Calculated properties

wurtzite GaN, Fe_i defect, charge +1, spin 3/2, about C3v symmetry, nucleus: Ga with 4 N at 1.86 to 2.09 Å and 1 Fe at 2.29 Å, 2.29 Å from the atom with the most spin, mean of 3 alike by PBEsol on HSE06 geometries (remark: the isotropic part lacks core polarization) → isotropic hf interaction constant a of ⁶⁹Ga -40.5 MHz, ⁶⁹Ga anisotropic hyperfine parameter b (A∥ = a + 2b) 0.74 MHz